Relaxed structures from a DFT study of 4H-SiC (P63mc) with V on 6.25% of the Si sites (3.0×10²¹ cm⁻³); periodic array of neutral dopants, site beside 4 C (quasi-cubic), at the undoped r2SCAN lattice

They can include metastable forms, forms that only their symmetry keeps from distorting, and reference structures, such as a clean host or a free molecule. Many lattices were held, and may come from another functional.

A doped cell (VSi15C16, net moment 1 μB), relaxed in r2SCAN on the undoped crystal's lattice:
{"group": "P3m1", "cell": {"a": 6.156, "c": 10.077}, "sites": [["C", "1a", 0, 0, 0.1939], ["C", "1a", 0, 0, 0.688], ["C", "1b", "1/3", "2/3", 0.9377], ["C", "1c", "2/3", "1/3", 0.4379], ["C", "3d", 0.0002, 0.5001, 0.1877], ["C", "3d", 0.0006, 0.5003, 0.6864], ["C", "3d", 0.1671, 0.3341, 0.4387], ["C", "3d", 0.3455, 0.1728, 0.9347], ["Si", "1a", 0, 0, 0.4996], ["Si", "1b", "1/3", "2/3", 0.7495], ["Si", "1c", "2/3", "1/3", 0.25], ["Si", "3d", 0.0003, 0.5002, 0.4998], ["Si", "3d", 0.001, 0.5005, 0.0005], ["Si", "3d", 0.1669, 0.3338, 0.2508], ["Si", "3d", 0.3354, 0.1677, 0.7488], ["V", "1a", 0, 0, 0.9971]]}
